compound  space group  theory  result
Ba1 Ga2 Mg1 Ru1  P4/mmm, #123  DFT-r2SCAN  electronic DOS at the Fermi energy 0.28 per eV per atom
KNaBeH4  P63  DFT-r2SCAN  r2SCAN-calculated gap in the absence of spin-orbit effects 4.91 eV